Simulation summary

1. clean (0001) face of Al₂O₃ in the alpha phase, F atom (bonded to Xe, and to Al of the surface) of intact adsorbed XeF2, coverage 0.73 per nm²: r2SCAN on r2SCAN+rVV10 geometries (remark: at best metastable, as a reacted form is lower; less sure, as electrons probably drifted into a level that the hole pulls down) Bader charge of F (with the core hole, counting its charge) -0.03 e, adsorbate's gain of Bader electrons with the core hole (which overstates the charge transfer) 0.36
2. c-silicon, As-vacancy complex (VSi–AsSi), net spin 1 μB at charge 0 and 0 μB at charge -1: DD-r2SCAN (remark: the spin is unsure) mass-weighted displacement ΔQ between the charge states (0/-1) 4.20 amu^½ Å, largest displacement of an atom between the charge states (0/-1) 0.42 Å
3. clean RuAl(110) surface, surface Ru atom (bonded to 6 Al and 4 Ru, and to C of the adsorbate; level with the adsorbate-free surface's top heavy atom) beside intact adsorbed COS, coverage 1.00 per nm²: RPBE ΔSCF on r2SCAN+rVV10 geometries (remark: its lab check passed, but had no case like this; at best metastable, as a reacted form is lower) core-level Ru 3d5/2 binding-energy shift (relative to the substrate's own line) 0.22 eV
4. the reaction Al(CH2CHCH2)(C2H5)2* → Al(CH2CHCH2)(C2H5)* + C2H5* on Al/Co-terminated CoAl(110): r2SCAN+rVV10//rev-vdW-DF2 (remark: the same calculation in rev-vdW-DF2 missed its lab check; close to its periodic image, so may depend on the cell's size; the barrier may be far too high, as the path may not begin at the reactant's lowest pose; the path may not begin at the reactant's pose; the slab's lower magnetic state isn't used) energy of the transition state relative to the gas-phase reactant -2.95 eV
5. TiN (Fm-3m), free-standing 0.83 nm diameter [100] nanowire, 24 atoms per repeat, as Ti12N12: DFT (r2SCAN) share of the bulk's bonds lost in the ideal cut (bonds of up to 2.54 Å) 19 %, share of undercoordinated atoms in the ideal cut 83 %
6. gaseous HfFCl, name: chlorofluorohafnium: ωB97M-V//ωB97X-D3(BJ) Hf 6s share of the orbital emptied by vertical ionization 65 %, Hf 5d share of the orbital emptied by vertical ionization 28 %, share of the orbital emptied by vertical ionization that lies outside the free atoms' occupied shells 5 %, root-mean-square radius of the orbital emptied by vertical ionization 1.8 Å
7. GaAs (gallium arsenide) (#216), Zn_Ga at the (111) intrinsic stacking fault, charge -1, relative to its site in the bulk on the polar fault's lower-energy side: HSE06 on r2SCAN geometries (VASP) (remark: not checked against measurements; uncertain by about 0.005 eV from the potential step across the fault) site energy (0.4 Å from the fault's middle towards the cation face, in hexagonal stacking) 0.007 eV, site energy (2.9 Å from the fault's middle towards the anion face, in hexagonal stacking) 0.000 eV
8. amorphous InGaZnO_x (In/Ga/Zn molar ratio 1/4/1), In atom (neighbours O at 2.01, 2.11, 2.22, 2.34 and 2.37 Å; nearest metal Ga at 2.94 Å; 2.32 Å from the defect) at an O vacancy (charge +1; the missing O was bonded to 3 In and 1 Ga; nearest metals Ga at 1.9 Å, In at 2.3 Å, In at 2.6 Å, In at 2.6 Å and Ga at 3.2 Å): DFT (r2SCAN) (remark: a learned potential made the glass; this form is never the stable one in HSE06) net s spin on the atom (in its PAW sphere) 0.024 electrons, net p spin on the atom (in its PAW sphere) 0.013 electrons, net d spin on the atom (in its PAW sphere) 0.005 electrons
9. gas-phase dissociation Ru(EtCp)Et(CO)2 → RuEt(CO)2 + EtCp: PBE0-D3(BJ)//ωB97X-D3(BJ) (remark: not checked against measurements) bond dissociation energy at 0 K 3.63 eV
10. α-cristobalite SiO₂(101) with 4.9 preadsorbed F and 1.2 subsequently adsorbed HF per square nanometer, removal of one surface atom as SiF4(g), 1.63 nm² cell: HSE06//r2SCAN+rVV10 (remark: not checked against measurements; a rebuilt layer, which a real surface needn't reach; an upper bound) removal energy (at the easiest site found, with any ligands taken from the surface) 2.18 eV
11. 5-layer stack of BN in Ab Bc Ab Ca Ac stacking, sites lettered from the bottom, anions in capitals: HSE06 on r2SCAN+rVV10 geometries (remark: not checked against measurements) calculated band gap 5.5 eV
12. B–O bond scission via acidic hydrolysis with H₃O⁺(aq) in the BF₂–OSi(OH)₃ cluster model of borosilicate glass, 3 further explicit waters, etchant at 1 mol/L, associative path: r2SCAN-D4/SMD//B3LYP-D4 (remark: this method missed its lab check; in ωB97M-V/SMD it lies below a neighboring minimum, so is no barrier from that side; probably too high, as the hydronium must stay beside the bond) Gibbs energy of the second transition state relative to the separated reactants (H transfer, 25 °C) -0.2 kJ/mol
13. aqueous H₂O₂/F⁻ oxidation of the Ge-Si bond in a GeH₂(SiH₃)-SiH₃ cluster representing SiGe, 3 further explicit waters, etchant at 1 mol/L, its parts already together, multistep oxidation: r2SCAN-D4/SMD//B3LYP-D4 (remark: this method missed its lab check) Gibbs energy of the fourth transition state relative to the separated reactants (Ge-O forms, O-O breaks and H transfer, 25 °C) 70.3 kJ/mol, Gibbs energy of the product complex relative to the separated reactants (25 °C) -379.6 kJ/mol
14. 3C-SiC (F-43m), vacancy of C next to a vacancy of Si, 3C polytype, charge 0, spin 1, about C3v symmetry, nucleus: Si with 4 C at 1.88 to 1.89 Å, 4.65 Å from the atom with the most spin, mean of 3 alike: r2SCAN on HSE06 geometries net spin on the atom (in its Voronoi cell) 0.004 electrons
15. adsorbed Mo(CO)₆ on amorphous HfO₂ at an OH coverage of 6.7 groups per nm², coverage 0.84 per nm², intact: rev-vdW-DF2//r2SCAN+rVV10 (remark: not checked against measurements; one small patch, and a learned potential made the glass) adsorption energy (negative if bound) -0.57 eV
16. amorphous In-Ga-O (In:Ga = 1:1) containing one interstitial O₂ molecule, at a site beside a void where it rests at charge 0 as a triplet O2 molecule, with O bonded to no metal, and O bonded to no metal, Fermi level at the conduction band minimum, against O2 gas: HISS (remark: a learned potential made the glass; not checked against measurements, and a related check on crystals missed; without dispersion; one site in one model) formation energy (charge 0) 0.70 eV, formation energy (charge -1) -0.20 eV, formation energy (charge -2) -0.87 eV